First-principles data

DFT-r2SCAN predicts that trigonal RbSbO3 [P-31c, #163] has a magnetic moment per atom of 0.00 μ_B/atom.
DFT-PBEsol predicts that LaTh2Mn3C6 [Amm2] has a density ρ of 8.67 g/cm^3, a decomposition energy (negative if stable) of 77 meV atom⁻¹ and a density of states at the Fermi level of 0.48 per eV per atom.
DFT-r2SCAN gives hexagonal Ti3B4C [P6_3/mmc, #194] a bulk modulus of 257 GPa.
DFT-r2SCAN gives orthorhombic La2NbAg [Pmma, #51] a maximum local magnetic moment of 0.40 μB, a μ_0M_s of 0.00 T, a Fermi-level spin polarization magnitude of 0.00 % and a ferromagnetic stabilization energy relative to the lowest competing magnetic order of -4 meV per magnetic atom.
DFT-r2SCAN predicts that Mn5Te8 [F-43m] has a magnetic moment per atom of 1.46 μ_B/atom.
DFT-r2SCAN gives orthorhombic Mn3Fe4Pd [Fmmm, #69] a V/N of 13.4 A^3/atom.
DFT-r2SCAN gives orthorhombic Li7O3 [Pmmn, #59] a V/N of 9.6 A^3/atom.
DFT-r2SCAN gives tetragonal CaMg3S4 [I-42m, #121] a density ρ of 2.04 g/cm^3 and a crystal binding energy relative to isolated atoms of 4.13 eV per atom.
r²SCAN+rVV10 predicts that a tetragonal CoZn2Sn(111) slab [P4_2/mnm, #136] (no spin) has an electron work function of 4.19 eV.
DFT-r2SCAN gives NaAlTe2 [P3121] a V/N of 33.1 A^3/atom.
DFT-HSE06 predicts that gamma-Be2(BO3)F has a calculated band-gap energy of 8.22 eV.
DFT-r2SCAN predicts that monoclinic Ba11Fe6O8(AsO3)2(AsO4)6 [C2, #5] has a density ρ of 4.87 g/cm^3, a decomposition energy (negative if stable) of 89 meV atom⁻¹ and a crystal binding energy relative to isolated atoms of 5.09 eV per atom.